First-principles data

Calculations on the point defect Pb_Si in low quartz (SiO2) (charge +1, spin 1/2, about C1 symmetry, nucleus: Pb with 4 O at 1.97 to 2.21 Å, part of the defect, 2.21 Å from the atom with the most spin) with DD-PBE0 on HSE06 geometries (remark: HSE06, which gave the structure, may spread the hole too far) yield a net spin on the atom (in its Voronoi cell) of -0.005 electrons.